First-principles data

- ZrHfSrBaO6 [Pmmm, orthorhombic]: HSE06 computed bandgap energy 4.92 eV